At the r2SCAN level, Ce<sub>2</sub>O<sub>2</sub>S (space group No. 164) shows a m<sub>h</sub> (∥ ab) of 7.9 m_e and a m<sub>h</sub>* along c of 3.9 m_e.